First-principles data

When scandium trialuminide (Pm3̄m, #221) (L1_2 structure, equibiaxial tension in the (111) plane with equal in-plane strains, free along the normal) is calculated with RPBE (remark: not checked against measurements; in r2SCAN an instability sets in before the peak), the first-peak true stress of the perfect crystal in biaxial tension is 12.4 GPa and the engineering strain at the ideal biaxial strength is 22 %.